a single gas-phase pair of neutral P and Ni atoms (lowest electronic state found, classical scattering by the repulsive part of the potential, by centre-of-mass energy) was studied in scalar-relativistic r²SCAN (remark: not checked against measurements), where its momentum-transport cross section for collisions at 100 eV equals 2.81 Å², its momentum-transport cross section for collisions at 300 eV equals 1.74 Å², its momentum-transport cross section for collisions at 1000 eV equals 0.893 Å² and its momentum-transport cross section for collisions at 3000 eV equals 0.418 Å².

Within scalar-relativistic Hartree-Fock, a single gas-phase pair of neutral C and Mg atoms (lowest electronic state found, classical scattering by the repulsive part of the potential, by centre-of-mass energy) (remark: not checked against measurements) is found to have a momentum-transport cross section for collisions at 100 eV of 1.72 Å², a momentum-transport cross section for collisions at 300 eV of 0.836 Å², a momentum-transport cross section for collisions at 1000 eV of 0.340 Å² and a momentum-transport cross section for collisions at 3000 eV of 0.116 Å².

Within scalar-relativistic PBE0, a single gas-phase pair of neutral Ne and Rb atoms (lowest electronic state found, classical scattering by the repulsive part of the potential, by centre-of-mass energy) (remark: not checked against measurements) is found to have a momentum-transport cross section for collisions at 100 eV of 3.12 Å², a momentum-transport cross section for collisions at 300 eV of 1.77 Å², a momentum-transport cross section for collisions at 1000 eV of 0.870 Å² and a momentum-transport cross section for collisions at 3000 eV of 0.390 Å².

a single gas-phase pair of neutral C and Rh atoms (lowest electronic state found, classical scattering by the repulsive part of the potential, by centre-of-mass energy) was studied in scalar-relativistic Hartree-Fock (remark: not checked against measurements), where its momentum-transport cross section for collisions at 100 eV equals 2.30 Å², its momentum-transport cross section for collisions at 300 eV equals 1.44 Å², its momentum-transport cross section for collisions at 1000 eV equals 0.697 Å² and its momentum-transport cross section for collisions at 3000 eV equals 0.307 Å².